Relaxed structures from a DFT study of Ge at the coincidence interface of Rh(111) with β-Si3N4(0001)

They can include metastable forms and reference structures, such as a clean host or a free molecule. Learned potentials proposed many of the starting structures, and made any amorphous part.

A periodic cell (GeN96Rh124Si72), relaxed in r2SCAN with the first 67 atoms held:
293
Lattice="13.4368 0 0 -6.7184 11.6366 0 0 0 22.7301" pbc="T T T"
Rh 10.272 2.327 1.402
Rh 6.217 4.758 1.366
Rh -0.51 6.887 1.366
Rh 3.595 9.337 1.402
Rh -5.709 11.634 1.366
Rh -0.433 11.614 1.402
Rh -0.466 2.345 1.535
Rh 4.921 2.306 1.535
Rh 8.904 4.659 1.485
Rh 2.261 6.991 1.535
Rh -1.768 9.264 1.485
Rh 6.298 9.356 1.485
Rh 11.728 0.051 1.618
Rh 7.529 2.377 1.618
Rh 0.896 9.215 1.618
Rh 3.647 0.031 1.661
Rh 8.957 0.002 1.681
Rh 2.267 2.318 1.717
Rh -1.8 4.586 1.661
Rh 0.871 4.637 1.717
Rh 3.578 4.687 1.717
Rh -3.114 6.835 1.651
Rh 4.869 7.025 1.661
Rh 7.474 7.039 1.651
Rh -4.362 9.404 1.651
N 11.208 1.064 20.898
N 2.041 1.397 20.892
N 6.912 1.42 20.898
N 4.489 4.951 20.892
N 0.186 5.294 20.892
N 8.804 5.269 20.897
N -2.246 8.872 20.897
N 6.876 9.138 20.897
N 2.033 9.158 20.898
Si 5.164 1.6 20.961
Si -1.199 2.488 20.961
Si 9.484 3.67 20.998
Si -1.53 5.523 21.014
Si 5.545 6.323 21.014
Si 2.751 7.554 20.961
Si 5.152 9.348 20.998
Si -1.201 10.26 20.998
Si -4.018 11.432 21.014
N -2.229 3.908 21.07
N 4.496 7.736 21.07
N -2.269 11.634 21.07
N 2.239 3.881 22.198
N 8.957 0.002 22.286
Si 10.708 0.246 22.33
Si 7.87 1.396 22.33
Si 1.521 2.25 22.301
N -0.155 2.424 22.279
N 4.697 2.535 22.279
Si 4.01 4.075 22.301
Si 1.185 5.318 22.301
N 2.175 6.682 22.279
N -4.48 7.76 22.282
Si 1.574 10 22.33
N 9.006 2.753 22.417
Si 8.342 6.039 22.371
N 6.59 6.101 22.415
N -1.86 6.539 22.415
Si -2.683 8.087 22.371
Si 7.775 9.152 22.371
N 4.597 10.22 22.417
N -0.169 10.305 22.417
N -4.733 10.638 22.415
Rh 6.285 1.532 3.691
Rh 11.617 1.552 3.688
Rh 8.927 6.185 3.748
Rh -3.103 8.521 3.747
Rh 2.25 8.559 3.691
Rh 7.608 8.572 3.747
Rh 0.88 1.535 3.76
Rh 3.63 1.556 3.82
Rh 8.955 1.564 3.798
Rh -0.47 3.837 3.824
Rh 4.948 3.878 3.762
Rh 7.604 3.885 3.808
Rh 10.296 3.856 3.803
Rh -1.78 6.193 3.79
Rh 0.885 6.227 3.758
Rh 3.556 6.248 3.822
Rh 6.251 6.202 3.792
Rh -0.448 8.524 3.809
Rh 4.907 8.552 3.797
Rh -4.474 10.881 3.792
Rh -1.77 10.87 3.802
Rh 0.884 10.855 3.798
Rh 3.593 10.859 3.802
Rh 6.28 10.867 3.81
Rh 2.239 3.878 3.879
Rh 2.224 0.773 5.927
Rh -0.446 5.447 5.927
Rh 4.937 5.42 5.928
Rh 8.955 7.759 5.88
Rh 4.949 0.793 5.988
Rh 7.62 0.79 5.957
Rh 10.308 0.765 5.958
Rh 12.975 0.779 5.978
Rh 0.874 3.106 6.021
Rh 3.59 3.084 6.021
Rh 6.275 3.092 5.981
Rh 8.967 3.113 5.995
Rh 11.646 3.075 5.993
Rh 2.251 5.447 6.018
Rh 7.609 5.428 5.964
Rh 10.291 5.434 5.96
Rh -1.789 7.757 5.964
Rh 0.901 7.767 5.98
Rh 3.559 7.771 5.99
Rh 6.275 7.766 5.958
Rh -5.823 10.09 5.967
Rh -3.134 10.078 5.961
Rh -0.462 10.088 5.995
Rh 2.222 10.083 5.958
Rh 4.928 10.073 5.996
Rh 0.873 0.003 8.132
Rh 3.549 0.027 8.092
Rh 8.958 0.001 8.133
Rh 6.278 4.633 8.134
Rh -1.752 4.67 8.097
Rh 4.92 6.941 8.094
Rh -3.178 7.004 8.13
Rh -0.438 6.999 8.133
Rh 7.652 7.005 8.127
Rh -4.48 9.264 8.132
Rh 6.271 0.044 8.158
Rh 2.23 2.304 8.156
Rh 10.339 2.306 8.162
Rh 7.649 2.372 8.193
Rh 0.88 4.673 8.152
Rh 3.604 4.659 8.151
Rh 8.995 4.673 8.18
Rh -1.829 9.332 8.178
Rh 0.835 9.315 8.194
Rh 3.543 9.286 8.16
Rh 6.266 9.267 8.179
Rh 4.948 11.584 8.192
Rh -0.427 2.321 8.286
Rh 4.92 2.345 8.287
Rh 2.224 6.966 8.284
Ge 2.241 3.877 10.171
Rh 6.339 6.202 10.18
Rh -1.826 6.268 10.182
Rh -4.514 10.807 10.179
Rh 9.008 1.554 10.326
Rh 10.496 3.84 10.291
Rh 4.798 8.385 10.292
Rh 3.561 10.814 10.329
Rh 0.869 10.903 10.326
Rh -1.854 11.044 10.29
Rh 11.632 1.404 10.369
Rh 6.404 1.615 10.372
Rh 2.118 8.61 10.369
Rh 0.878 1.407 10.528
Rh 5.055 3.934 10.526
Rh 7.701 3.905 10.459
Rh 8.993 6.215 10.467
Rh 0.78 6.286 10.525
Rh 7.598 8.495 10.473
Rh -3.161 8.559 10.473
Rh -0.517 8.598 10.451
Rh 6.25 10.769 10.451
Rh 3.476 1.791 10.569
Rh -0.181 3.844 10.571
Rh 3.423 5.993 10.571
N 2.084 1.363 12.28
Si 9.321 3.689 12.325
N 4.491 5 12.278
N 0.14 5.266 12.278
N 8.65 5.278 12.288
Si -1.585 5.555 12.314
Si 5.604 6.349 12.313
N -2.183 8.73 12.292
N 6.965 9.259 12.291
Si 5.254 9.476 12.325
Si -1.139 10.103 12.325
Si -4.02 11.362 12.315
N 11.24 1.212 12.394
N 6.766 1.366 12.395
Si 5.075 1.571 12.369
Si -1.174 2.574 12.369
N 11.09 3.942 12.379
Si 2.818 7.487 12.37
N 4.589 7.817 12.378
N 2.152 9.054 12.393
N -2.242 11.508 12.379
N 8.958 -0.001 13.613
N 2.239 3.877 13.605
Si 10.699 0.241 13.676
Si 7.877 1.386 13.677
Si 1.563 2.277 13.684
Si 3.962 4.091 13.683
Si 1.192 5.263 13.683
Si 8.236 6.164 13.712
N 8.957 7.755 13.668
Si -2.742 7.927 13.714
Si 7.94 9.175 13.714
Si 1.578 10.007 13.676
N -0.169 2.503 13.78
N 4.633 2.479 13.778
N 8.88 2.829 13.752
N -2.035 6.349 13.782
N 6.517 6.342 13.782
N 2.252 6.651 13.779
N -0.172 10.152 13.751
N 4.729 10.288 13.752
N -4.483 10.575 13.784
N 11.198 1.041 15.169
N 2.011 1.415 15.154
N 6.935 1.419 15.169
Si 5.194 1.613 15.188
Si -1.2 2.452 15.188
Si 9.434 3.684 15.176
N 11.191 3.868 15.155
N 4.486 4.912 15.153
N 0.22 5.307 15.154
N 8.725 5.295 15.163
Si -1.531 5.476 15.194
Si 5.508 6.344 15.194
Si 2.723 7.569 15.188
N 4.473 7.767 15.154
N -2.231 8.787 15.164
N 2.021 9.175 15.169
N 6.941 9.189 15.164
Si 5.192 9.38 15.176
Si -1.19 10.206 15.175
Si -3.978 11.45 15.195
N -2.228 11.635 15.154
N 8.957 0 16.592
Si 10.703 0.192 16.599
Si 7.918 1.416 16.599
Si 1.53 2.268 16.597
N -0.221 2.442 16.624
N 4.713 2.467 16.624
N 8.941 2.85 16.625
N 2.239 3.879 16.584
Si 3.988 4.071 16.597
Si 1.198 5.298 16.597
Si 8.248 6.148 16.607
N -2.006 6.341 16.634
N 6.494 6.324 16.633
N 2.224 6.727 16.624
N -4.48 7.757 16.604
Si -2.731 7.948 16.608
Si 7.918 9.176 16.608
Si 1.532 10.028 16.599
N -0.221 10.197 16.625
N 4.715 10.226 16.625
N -4.49 10.607 16.634
N 11.211 1.026 18.046
N 2.001 1.408 18.042
N 6.942 1.439 18.046
N 4.498 4.909 18.041
N 0.218 5.321 18.042
N 8.722 5.289 18.05
N -2.224 8.789 18.05
N 2 9.172 18.046
N 4.477 -0.001 18.087
Si 5.188 1.609 18.064
Si -1.202 2.461 18.064
Si 9.45 3.688 18.073
N -2.241 3.881 18.087
Si -1.534 5.493 18.087
Si 5.523 6.34 18.086
Si 2.73 7.569 18.064
N 4.48 7.758 18.087
N 6.936 9.196 18.05
Si 5.185 9.367 18.074
Si -1.2 10.22 18.073
Si -3.991 11.442 18.087
N 8.957 0.001 19.509
Si 10.706 0.184 19.481
Si 7.925 1.424 19.481
Si 1.524 2.269 19.477
N -0.226 2.452 19.495
N 4.708 2.46 19.495
N 8.962 2.844 19.524
N 2.239 3.88 19.491
Si 3.992 4.066 19.477
Si 1.201 5.305 19.477
Si 8.258 6.146 19.492
N 6.508 6.319 19.533
N -2.008 6.358 19.533
N 2.234 6.728 19.495
N -4.48 7.759 19.512
Si -2.733 7.96 19.493
Si 7.909 9.171 19.493
Si 1.523 10.032 19.481
N -0.225 10.22 19.524
N 4.698 10.213 19.524
N -4.502 10.6 19.533

A periodic cell (GeN96Rh124Si72), relaxed in r2SCAN with the first 67 atoms held:
293
Lattice="13.4368 0 0 -6.7184 11.6366 0 0 0 22.7301" pbc="T T T"
Rh 10.272 2.327 1.402
Rh 6.217 4.758 1.366
Rh -0.51 6.887 1.366
Rh 3.595 9.337 1.402
Rh -5.709 11.634 1.366
Rh -0.433 11.614 1.402
Rh -0.466 2.345 1.535
Rh 4.921 2.306 1.535
Rh 8.904 4.659 1.485
Rh 2.261 6.991 1.535
Rh -1.768 9.264 1.485
Rh 6.298 9.356 1.485
Rh 11.728 0.051 1.618
Rh 7.529 2.377 1.618
Rh 0.896 9.215 1.618
Rh 3.647 0.031 1.661
Rh 8.957 0.002 1.681
Rh 2.267 2.318 1.717
Rh -1.8 4.586 1.661
Rh 0.871 4.637 1.717
Rh 3.578 4.687 1.717
Rh -3.114 6.835 1.651
Rh 4.869 7.025 1.661
Rh 7.474 7.039 1.651
Rh -4.362 9.404 1.651
N 11.208 1.064 20.898
N 2.041 1.397 20.892
N 6.912 1.42 20.898
N 4.489 4.951 20.892
N 0.186 5.294 20.892
N 8.804 5.269 20.897
N -2.246 8.872 20.897
N 6.876 9.138 20.897
N 2.033 9.158 20.898
Si 5.164 1.6 20.961
Si -1.199 2.488 20.961
Si 9.484 3.67 20.998
Si -1.53 5.523 21.014
Si 5.545 6.323 21.014
Si 2.751 7.554 20.961
Si 5.152 9.348 20.998
Si -1.201 10.26 20.998
Si -4.018 11.432 21.014
N -2.229 3.908 21.07
N 4.496 7.736 21.07
N -2.269 11.634 21.07
N 2.239 3.881 22.198
N 8.957 0.002 22.286
Si 10.708 0.246 22.33
Si 7.87 1.396 22.33
Si 1.521 2.25 22.301
N -0.155 2.424 22.279
N 4.697 2.535 22.279
Si 4.01 4.075 22.301
Si 1.185 5.318 22.301
N 2.175 6.682 22.279
N -4.48 7.76 22.282
Si 1.574 10 22.33
N 9.006 2.753 22.417
Si 8.342 6.039 22.371
N 6.59 6.101 22.415
N -1.86 6.539 22.415
Si -2.683 8.087 22.371
Si 7.775 9.152 22.371
N 4.597 10.22 22.417
N -0.169 10.305 22.417
N -4.733 10.638 22.415
Rh 6.289 1.534 3.689
Rh 11.624 1.554 3.684
Rh -3.101 8.519 3.749
Rh 2.257 8.559 3.685
Rh 0.886 1.535 3.763
Rh 3.634 1.554 3.82
Rh 8.958 1.567 3.791
Rh -0.466 3.84 3.826
Rh 4.955 3.881 3.764
Rh 7.609 3.889 3.808
Rh 10.299 3.861 3.803
Rh -1.781 6.191 3.791
Rh 0.886 6.225 3.762
Rh 3.565 6.247 3.827
Rh 6.257 6.204 3.795
Rh 8.928 6.186 3.752
Rh -0.453 8.52 3.795
Rh 4.915 8.551 3.796
Rh 7.613 8.571 3.752
Rh -4.47 10.877 3.793
Rh -1.769 10.863 3.792
Rh 0.888 10.854 3.797
Rh 3.597 10.857 3.795
Rh 6.291 10.866 3.804
Rh 2.247 3.879 3.876
Rh 4.947 0.793 5.95
Rh 10.335 0.78 5.919
Rh -4.474 7.76 5.886
Rh 0.911 7.753 5.938
Rh -0.453 0.783 5.977
Rh 2.229 0.791 5.95
Rh 7.627 0.791 5.95
Rh 0.882 3.109 6.014
Rh 3.598 3.085 6.018
Rh 6.282 3.086 5.99
Rh 8.971 3.112 5.997
Rh 11.651 3.083 5.991
Rh -0.425 5.437 5.952
Rh 2.258 5.448 6.013
Rh 4.928 5.41 5.955
Rh 7.608 5.428 5.967
Rh 10.299 5.433 5.968
Rh -1.778 7.753 5.965
Rh 3.57 7.777 5.989
Rh 6.28 7.764 5.963
Rh -5.813 10.096 5.971
Rh -3.123 10.082 5.967
Rh -0.455 10.087 5.983
Rh 2.23 10.083 5.951
Rh 4.938 10.078 5.987
Rh 0.886 0.013 8.134
Rh 3.572 0.035 8.098
Rh 6.273 0.048 8.119
Rh 8.996 0.016 8.103
Rh 10.354 2.311 8.15
Rh 6.279 4.628 8.14
Rh -1.742 4.673 8.102
Rh 4.924 6.944 8.099
Rh -3.165 7.004 8.136
Rh -0.415 6.999 8.128
Rh 7.659 7.005 8.134
Rh -4.467 9.263 8.135
Rh 0.859 9.297 8.137
Rh 2.24 2.326 8.168
Rh 7.663 2.372 8.214
Rh 3.597 4.645 8.161
Rh 0.909 4.675 8.17
Rh 8.999 4.672 8.182
Rh -1.809 9.335 8.187
Rh 3.562 9.295 8.157
Rh 6.275 9.273 8.179
Rh 4.963 11.594 8.178
Rh -0.414 2.331 8.271
Rh 4.936 2.338 8.278
Rh 2.233 6.977 8.273
Ge 0.937 10.929 10.114
Rh 6.34 6.198 10.188
Rh -1.803 6.285 10.191
Rh -4.496 10.808 10.18
Rh 9.047 1.55 10.345
Rh 2.25 3.874 10.299
Rh 10.479 3.857 10.295
Rh 4.816 8.405 10.293
Rh 3.617 10.83 10.328
Rh -1.803 10.994 10.317
Rh 11.676 1.417 10.357
Rh 6.448 1.575 10.383
Rh 2.118 8.681 10.37
Rh 6.299 10.783 10.448
Rh 0.953 1.48 10.504
Rh 3.57 1.694 10.499
Rh -0.286 3.84 10.526
Rh 4.992 3.932 10.521
Rh 7.697 3.905 10.469
Rh 3.489 6.09 10.511
Rh 0.824 6.239 10.521
Rh 8.995 6.209 10.462
Rh 7.597 8.5 10.47
Rh -3.15 8.557 10.462
Rh -0.504 8.623 10.463
N 2.058 1.366 12.286
Si 9.3 3.686 12.334
N 4.479 4.988 12.28
N 0.128 5.276 12.28
N 8.615 5.269 12.284
Si -1.595 5.561 12.321
Si 5.581 6.342 12.313
N -2.249 8.71 12.319
N 6.947 9.279 12.285
Si 5.234 9.482 12.324
Si -4.047 11.374 12.319
N 11.2 1.219 12.383
N 6.738 1.437 12.423
Si 5.056 1.577 12.376
Si -1.212 2.583 12.369
N 11.065 3.954 12.385
Si 2.799 7.482 12.361
N 4.573 7.818 12.378
N 2.12 9.035 12.406
Si -1.227 10.068 12.374
N -2.264 11.51 12.394
N 2.216 3.877 13.589
N 2.21 11.635 13.608
Si 10.674 0.244 13.671
Si 7.855 1.394 13.686
Si 1.539 2.276 13.68
Si 3.941 4.091 13.684
Si 1.173 5.265 13.681
Si 8.206 6.156 13.713
N 8.92 7.747 13.679
Si -2.783 7.911 13.739
Si 7.918 9.178 13.713
Si 1.555 10.002 13.677
N -0.2 10.149 13.749
N -0.195 2.503 13.77
N 4.593 2.475 13.785
N 8.871 2.826 13.764
N -2.057 6.344 13.794
N 6.491 6.339 13.783
N 2.245 6.642 13.774
N 4.709 10.293 13.751
N -4.501 10.575 13.785
N 11.179 1.04 15.166
N 1.989 1.415 15.152
N 6.915 1.421 15.178
Si 5.172 1.614 15.191
Si -1.217 2.45 15.187
Si 9.421 3.683 15.182
N 11.177 3.867 15.162
N 4.467 4.912 15.155
N 0.206 5.308 15.155
N 8.706 5.291 15.163
Si -1.545 5.473 15.202
Si 5.488 6.344 15.196
Si 2.708 7.568 15.183
N 4.456 7.77 15.154
N -2.253 8.784 15.174
N 2 9.173 15.168
N 6.923 9.192 15.165
Si 5.174 9.383 15.176
Si -1.211 10.205 15.186
Si -3.998 11.451 15.196
N -2.247 11.634 15.161
N 8.943 0 16.591
Si 10.69 0.192 16.599
Si 7.905 1.417 16.603
Si 1.517 2.267 16.596
N -0.234 2.44 16.621
N 4.699 2.467 16.628
N 8.93 2.849 16.631
N 2.225 3.878 16.581
Si 3.974 4.07 16.599
Si 1.187 5.298 16.596
Si 8.233 6.147 16.607
N -2.019 6.34 16.64
N 6.48 6.324 16.632
N 2.213 6.728 16.622
N 8.943 7.756 16.609
Si -2.745 7.946 16.618
Si 7.904 9.176 16.608
Si 1.52 10.028 16.6
N -0.234 10.196 16.627
N 4.701 10.226 16.627
N -4.504 10.607 16.636
N 11.202 1.026 18.045
N 1.992 1.408 18.04
N 4.489 4.909 18.042
N 0.21 5.321 18.043
N 8.713 5.289 18.049
N 1.993 9.172 18.045
N 6.933 1.439 18.051
Si 5.179 1.609 18.066
Si -1.211 2.46 18.063
Si 9.442 3.687 18.076
N 11.188 3.881 18.09
Si -1.541 5.492 18.09
Si 5.514 6.34 18.087
Si 2.722 7.568 18.061
N 4.472 7.758 18.086
N -2.232 8.789 18.055
N 6.927 9.196 18.052
Si 5.176 9.367 18.074
Si -1.209 10.22 18.078
Si -4 11.442 18.086
N -2.25 11.635 18.089
N 8.954 0.001 19.509
Si 10.702 0.184 19.482
Si 7.922 1.424 19.482
Si 1.52 2.268 19.476
N -0.23 2.452 19.493
N 4.703 2.46 19.497
N 8.958 2.844 19.526
N 2.235 3.88 19.49
Si 3.987 4.066 19.478
Si 1.198 5.305 19.476
Si 8.253 6.145 19.493
N 6.504 6.319 19.532
N -2.013 6.358 19.536
N 2.231 6.729 19.495
N 8.953 7.759 19.515
Si -2.738 7.959 19.497
Si 7.905 9.171 19.492
Si 1.52 10.032 19.481
N -0.228 10.22 19.524
N 4.694 10.213 19.525
N -4.507 10.6 19.534

A periodic cell (GeN96Rh124Si72), relaxed in r2SCAN with the first 67 atoms held:
293
Lattice="13.4368 0 0 -6.7184 11.6366 0 0 0 22.7301" pbc="T T T"
Rh 10.272 2.327 1.402
Rh 6.217 4.758 1.366
Rh -0.51 6.887 1.366
Rh 3.595 9.337 1.402
Rh -5.709 11.634 1.366
Rh -0.433 11.614 1.402
Rh -0.466 2.345 1.535
Rh 4.921 2.306 1.535
Rh 8.904 4.659 1.485
Rh 2.261 6.991 1.535
Rh -1.768 9.264 1.485
Rh 6.298 9.356 1.485
Rh 11.728 0.051 1.618
Rh 7.529 2.377 1.618
Rh 0.896 9.215 1.618
Rh 3.647 0.031 1.661
Rh 8.957 0.002 1.681
Rh 2.267 2.318 1.717
Rh -1.8 4.586 1.661
Rh 0.871 4.637 1.717
Rh 3.578 4.687 1.717
Rh -3.114 6.835 1.651
Rh 4.869 7.025 1.661
Rh 7.474 7.039 1.651
Rh -4.362 9.404 1.651
N 11.208 1.064 20.898
N 2.041 1.397 20.892
N 6.912 1.42 20.898
N 4.489 4.951 20.892
N 0.186 5.294 20.892
N 8.804 5.269 20.897
N -2.246 8.872 20.897
N 6.876 9.138 20.897
N 2.033 9.158 20.898
Si 5.164 1.6 20.961
Si -1.199 2.488 20.961
Si 9.484 3.67 20.998
Si -1.53 5.523 21.014
Si 5.545 6.323 21.014
Si 2.751 7.554 20.961
Si 5.152 9.348 20.998
Si -1.201 10.26 20.998
Si -4.018 11.432 21.014
N -2.229 3.908 21.07
N 4.496 7.736 21.07
N -2.269 11.634 21.07
N 2.239 3.881 22.198
N 8.957 0.002 22.286
Si 10.708 0.246 22.33
Si 7.87 1.396 22.33
Si 1.521 2.25 22.301
N -0.155 2.424 22.279
N 4.697 2.535 22.279
Si 4.01 4.075 22.301
Si 1.185 5.318 22.301
N 2.175 6.682 22.279
N -4.48 7.76 22.282
Si 1.574 10 22.33
N 9.006 2.753 22.417
Si 8.342 6.039 22.371
N 6.59 6.101 22.415
N -1.86 6.539 22.415
Si -2.683 8.087 22.371
Si 7.775 9.152 22.371
N 4.597 10.22 22.417
N -0.169 10.305 22.417
N -4.733 10.638 22.415
Rh 6.283 1.541 3.699
Rh 11.618 1.556 3.688
Rh 8.929 6.183 3.74
Rh -3.096 8.523 3.739
Rh 2.248 8.562 3.692
Rh 7.607 8.575 3.745
Rh 0.883 1.537 3.761
Rh 3.629 1.559 3.822
Rh 8.953 1.57 3.795
Rh -0.469 3.842 3.828
Rh 4.947 3.883 3.765
Rh 7.604 3.894 3.814
Rh 10.3 3.86 3.802
Rh -1.779 6.195 3.79
Rh 0.883 6.229 3.76
Rh 3.558 6.249 3.825
Rh 6.251 6.199 3.785
Rh -0.448 8.524 3.805
Rh 4.906 8.554 3.788
Rh -4.474 10.883 3.787
Rh -1.774 10.873 3.805
Rh 0.881 10.862 3.795
Rh 3.595 10.864 3.802
Rh 6.284 10.87 3.799
Rh 2.24 3.881 3.876
Rh 2.222 0.793 5.949
Rh -4.474 7.761 5.857
Rh 6.273 7.772 5.946
Rh -3.128 10.087 5.95
Rh 4.955 0.797 5.986
Rh 7.621 0.797 5.957
Rh 10.308 0.771 5.959
Rh 12.975 0.783 5.966
Rh 0.875 3.111 6.012
Rh 3.593 3.089 6.015
Rh 6.276 3.097 5.988
Rh 8.965 3.116 5.99
Rh 11.643 3.081 5.993
Rh -3.139 5.436 5.962
Rh -0.426 5.444 5.953
Rh 4.924 5.421 5.955
Rh 7.608 5.437 5.961
Rh 2.253 5.454 6.01
Rh -1.783 7.758 5.963
Rh 0.905 7.776 5.979
Rh 3.564 7.784 5.982
Rh -5.822 10.095 5.963
Rh -0.456 10.096 5.987
Rh 2.218 10.09 5.953
Rh 4.927 10.08 5.975
Rh 0.876 0.012 8.122
Rh 3.554 0.033 8.093
Rh 8.954 0.013 8.135
Rh -1.751 4.673 8.098
Rh 6.282 4.652 8.144
Rh -3.172 7.01 8.126
Rh -0.43 7.004 8.131
Rh 4.918 6.957 8.097
Rh 7.655 7 8.068
Rh -4.466 9.272 8.088
Rh 3.544 9.306 8.149
Rh 6.267 0.055 8.159
Rh 2.23 2.326 8.166
Rh 10.332 2.317 8.155
Rh 7.649 2.388 8.202
Rh 0.903 4.672 8.162
Rh 3.593 4.654 8.159
Rh 8.995 4.677 8.179
Rh -1.822 9.343 8.172
Rh 0.836 9.329 8.189
Rh 6.275 9.26 8.179
Rh 4.939 11.597 8.165
Rh -0.426 2.328 8.27
Rh 4.925 2.356 8.275
Rh 2.229 6.977 8.267
Rh -1.819 6.278 10.187
Rh 6.357 6.295 10.201
Rh -4.564 10.755 10.188
Rh 9.002 1.579 10.336
Rh 2.245 3.88 10.293
Rh 10.479 3.852 10.297
Rh 4.783 8.429 10.29
Rh 3.56 10.834 10.312
Rh 0.86 10.917 10.324
Rh -1.861 11.019 10.293
Rh 11.639 1.422 10.358
Rh 6.396 1.639 10.372
Rh -0.498 8.584 10.427
Rh 2.104 8.627 10.363
Rh 6.245 10.776 10.351
Rh 0.95 1.447 10.502
Rh 3.574 1.722 10.516
Rh -0.284 3.822 10.519
Rh 4.99 3.974 10.495
Rh 7.687 3.955 10.468
Rh 3.469 6.108 10.505
Rh 0.813 6.214 10.51
Rh 9.002 6.228 10.467
Rh -3.144 8.563 10.453
Ge 7.651 8.505 10.656
N 2.078 1.343 12.279
Si 9.312 3.673 12.328
N 4.488 4.983 12.277
N 0.144 5.258 12.274
N 8.624 5.257 12.281
Si -1.579 5.547 12.313
Si 5.585 6.335 12.321
N -2.196 8.706 12.304
Si 5.282 9.463 12.333
Si -1.152 10.069 12.328
Si -4.036 11.34 12.317
N 11.232 1.201 12.388
N 6.765 1.343 12.391
Si 5.073 1.53 12.375
Si -1.192 2.569 12.369
N 11.078 3.939 12.384
Si 2.813 7.489 12.366
N 4.579 7.814 12.384
N 2.13 9.044 12.391
N 6.973 9.148 12.385
N -2.254 11.476 12.383
N 2.237 3.861 13.584
N 2.239 11.622 13.615
Si 10.7 0.229 13.674
Si 7.875 1.371 13.677
Si 1.557 2.26 13.675
Si 3.963 4.075 13.675
Si 1.191 5.252 13.677
Si 8.224 6.139 13.716
N 8.961 7.725 13.691
Si -2.741 7.906 13.725
Si 1.571 9.996 13.676
N -0.175 2.495 13.77
N 4.631 2.46 13.771
N 8.874 2.816 13.755
N -2.029 6.333 13.786
N 6.507 6.322 13.786
N 2.253 6.639 13.77
Si 7.948 9.142 13.781
N -0.179 10.139 13.752
N 4.746 10.282 13.752
N -4.491 10.558 13.798
N 4.481 4.898 15.149
N 11.197 1.031 15.167
N 2.006 1.405 15.152
N 6.933 1.407 15.17
Si 5.191 1.602 15.188
Si -1.201 2.441 15.185
Si 9.433 3.67 15.179
N 11.189 3.855 15.156
N 0.223 5.294 15.151
N 8.72 5.278 15.167
Si -1.529 5.462 15.196
Si 5.503 6.33 15.196
Si 2.721 7.559 15.184
N 4.471 7.757 15.156
N -2.232 8.774 15.17
N 2.019 9.165 15.167
N 6.939 9.173 15.206
Si 5.191 9.37 15.185
Si -1.194 10.195 15.177
Si -3.981 11.441 15.2
N -2.231 11.625 15.158
Si 10.701 0.185 16.599
Si 7.916 1.407 16.6
Si 1.529 2.26 16.595
N -0.222 2.433 16.621
N 4.712 2.459 16.623
N 8.941 2.839 16.629
N 2.237 3.87 16.58
Si 3.986 4.062 16.595
Si 1.198 5.289 16.595
Si 8.246 6.138 16.609
N -2.006 6.331 16.634
N 6.492 6.313 16.634
N 2.223 6.72 16.622
N 8.958 7.748 16.617
Si -2.73 7.938 16.613
Si 7.92 9.169 16.636
Si 1.531 10.02 16.597
N -0.222 10.19 16.625
N 4.711 10.219 16.629
N -4.489 10.601 16.644
N 2.237 11.628 16.591
N 11.21 1.022 18.045
N 2.001 1.405 18.042
N 6.941 1.435 18.047
N 4.495 4.904 18.039
N 0.218 5.315 18.041
N 2 9.167 18.046
Si 5.188 1.604 18.064
Si -1.203 2.455 18.062
Si 9.45 3.681 18.075
N 11.196 3.876 18.087
N 8.721 5.282 18.052
Si -1.534 5.487 18.088
Si 5.522 6.334 18.086
Si 2.73 7.563 18.062
N 4.479 7.752 18.087
N -2.222 8.783 18.052
N 6.934 9.192 18.067
Si 5.183 9.362 18.079
Si -1.2 10.215 18.074
Si -3.989 11.439 18.091
N -2.24 11.631 18.089
Si 10.705 0.182 19.482
Si 7.925 1.422 19.482
Si 1.523 2.267 19.476
N -0.226 2.45 19.494
N 4.707 2.458 19.494
N 8.962 2.841 19.526
N 2.238 3.878 19.491
Si 3.991 4.064 19.477
Si 1.201 5.303 19.477
Si 8.257 6.143 19.492
N 6.508 6.315 19.533
N -2.008 6.355 19.533
N 2.234 6.726 19.495
N -4.479 7.756 19.518
Si -2.732 7.957 19.495
Si 7.912 9.169 19.501
Si 1.523 10.029 19.48
N -0.225 10.217 19.524
N 4.695 10.211 19.526
N -4.501 10.597 19.537
N 2.238 11.635 19.508
